Computed values

Within LAK on r²SCAN geometries, a Zn atom (neighbours O at 1.92, 1.96, 2.11 and 2.20 Å; nearest metal Ga at 2.78 Å; 2.53 Å from the defect) at interstitial H (charge +1; as a hydroxyl; nearest metals Zn at 2.4 Å, Zn at 2.5 Å, Zn at 2.5 Å, In at 2.7 Å and Ga at 2.9 Å) in am-InGaZnO$_{4}$ (remark: such values missed their lab check; a learned potential made the glass) is found to have a quadrupole coupling C_Q of ⁶⁷Zn of 30.5 MHz and a field-gradient asymmetry η of 0.76.